DFT results

AlScMgO4 in R3m was studied in r2SCAN, where its maximum Pockels coefficient r_max equals 0.90 pm/V, its maximum n³r equals 6.03 pm/V and its highest n³r normalized by the relative permittivity in the field direction equals 0.49 pm/V.
Within r2SCAN, VMg2N3 in Cmc2_1 is found to have a maximum Pockels coefficient r_max of 3.80 pm/V, a maximum n³r of 55.6 pm/V and a highest n³r normalized by the relative permittivity in the field direction of 3.87 pm/V.
Within r2SCAN, Al4GaP5 in Imm2 is found to have a maximum Pockels coefficient r_max of 1.07 pm/V, a maximum n³r of 22.9 pm/V and a highest n³r normalized by the relative permittivity in the field direction of 2.32 pm/V.
GeTa2O6 in Cc was studied in r2SCAN, where its maximum Pockels coefficient r_max equals 12.1 pm/V, its maximum n³r equals 162 pm/V and its highest n³r normalized by the relative permittivity in the field direction equals 3.91 pm/V.